With PBE, we obtain for the (010) surface of YVSi2 [Pmc21] (5.4 Å film) a calculated band gap of 0.0 eV. Calculations on neutral W on the Nb site in NbWSe4 [#187] (24-atom cell, from the pure elements) with LAK (remark: doubtful: it includes the strain energy of another functional's geometry) yield a formation energy of 0.8 eV. Calculations on PbCdSSe [#160] with PBEsol yield a calculated smallest direct gap of 1.198 eV. Calculations on a sheet of CuSnO2 [P4mm] (2 layers) with r2SCAN+D3(BJ) (remark: doubtful) yield a density of states within about 0.2 eV of the Fermi level of 0.220 states/eV per atom. Calculations on NiCu6 [#12] with PET-OMat-S (machine-learned potential) yield a lowest optical phonon at the zone centre (negative if imaginary) of 108.7 cm⁻¹. With HSEsol, we obtain for a (11-20)-oriented surface of HgZnTe2 [#156] (6.8 Å film) an ionization potential of 5.9 eV. Calculations on In3AlGa2N6 [#8] with PET-OMat-S (machine-learned potential) yield a formation energy of -0.4 eV/atom. With MACE-MPA-0 (machine-learned potential), we obtain for a Nb substitutional on Hf (site 2 of 2) in Hf3ZrO8 [#25] (1 in 6) a substitution energy of 2.9 eV.